Computed values

monoclinic HgMnCl2 in C2/m, +2.4% biaxial strain in the (010) plane, other dimensions held by DFT (LDA) -> total magnetic moment per atom 0.00 μB per atom
tetragonal Pt2CoSc3 in P4/mmm by rev-vdW-DF2 -> total magnetic moment per atom 0.09 μB per atom
Ba4MnZn3Ge4 in I-42m by DFT-PBEsol -> total magnetic moment per atom 0.37 μB per atom
monoclinic SnVS3Se in Pm by r2SCAN+D3(BJ)+SOC -> total magnetic moment per atom 0.17 μB per atom
tetragonal Al2Mn2YC in P4/mmm by DFT (LDA) -> total magnetic moment per atom 0.27 μB per atom
tetragonal In2AlCo5 in I4/mmm by DFT-HSE06 -> total magnetic moment per atom 1.10 μB per atom
MnCr2CuN in P4/mmm by DFT-PBEsol -> total magnetic moment per atom 0.16 μB per atom
rhombohedral MoV2TaO6 in R3, at 7.5 GPa by vdW-DF-cx (remark: doubtful: it relaxed to a cell whose proportions differ from the given one's by over 8%) -> total magnetic moment per atom 0.30 μB per atom
Nb5Fe in P4/mmm, +0.8% biaxial strain in the (001) plane by r2SCAN+rVV10 -> total magnetic moment per atom 0.11 μB per atom
tetragonal NiPd4 in I4/mmm, -1% uniaxial strain along [110] by DFT-PBEsol -> total magnetic moment per atom 0.41 μB per atom
triclinic CuC2N2Se2 in P-1 by TASK -> total magnetic moment per atom 0.14 μB per atom
B2 CoZr in Pm-3m by mTASK (remark: not the ground state) -> total magnetic moment per atom 0.47 μB per atom
trigonal Sn2VS2Se4 in P3m1, on the lattice of TaSn2S2Se4 by r2SCAN+rVV10 -> total magnetic moment per atom 0.11 μB per atom
MgMn2Se2Te in Imm2 by DFT (LDA) (remark: not the ground state) -> total magnetic moment per atom 1.67 μB per atom
monoclinic FeGa2AsS3 in Cm by PBEsol+SOC (remark: not the ground state) -> total magnetic moment per atom 0.62 μB per atom
tetragonal InFeSc in I4mm by DFT-PBEsol -> total magnetic moment per atom 0.36 μB per atom
tetragonal AlNiCo2 in P4/mmm, -3% uniaxial strain along [110] by r2SCAN+SOC -> total magnetic moment per atom 0.78 μB per atom
cubic AlNiCrTi in F-43m by HSE03 -> total magnetic moment per atom 1.25 μB per atom
rhombohedral NdCsSe2 in R-3m by DFT-HSE06 -> total magnetic moment per atom 0.75 μB per atom
γ′-Co3Ti, -2.4% biaxial strain in the (111) plane by r2SCAN+rVV10 (remark: doubtful) -> total magnetic moment per atom 0.69 μB per atom
orthorhombic AgCuSr2F8 in Fmmm by DFT (LDA) -> total magnetic moment per atom 0.08 μB per atom
tetragonal Au4Mn in I4/m by WC -> total magnetic moment per atom 0.83 μB per atom; vs experimental value: saturation moment per atom = 0.83 μB (Ni4Mo type, extrapolated to 0 K)
tetragonal Cu3V in I4/mmm, on the lattice of VNi3 by DFT-PBEsol -> total magnetic moment per atom 0.16 μB per atom
orthorhombic Fe2RuCuSr2Si4 in C222 by DFT-r2SCAN -> total magnetic moment per atom 0.47 μB per atom
orthorhombic MnTiBaAs2O in Pmmm by AM05 -> total magnetic moment per atom 0.48 μB per atom
Co2MnNiB2 in Fmm2 by DFT-r2SCAN -> total magnetic moment per atom 1.08 μB per atom
trigonal Pt2TiSe4Te2 in P-3m1 by DFT-PBEsol -> total magnetic moment per atom 0.01 μB per atom
tetragonal Sn2CuCo in I-4m2 by DFT (LDA) -> total magnetic moment per atom 0.09 μB per atom
Sc2MnAgC in P4/mmm, +0.5% uniaxial strain along [001] by DFT-r2SCAN -> total magnetic moment per atom 0.00 μB per atom
ReSeTe in P3m1, on the lattice of CrSeTe by v2-sregTM -> total magnetic moment per atom 0.38 μB per atom
hexagonal SnNiO2 in P6_3/mmc by BLYP (remark: not the ground state) -> total magnetic moment per atom 0.37 μB per atom
Ag3PdNi in P2/m, at 8 GPa by DFT-HSE06 -> total magnetic moment per atom 0.18 μB per atom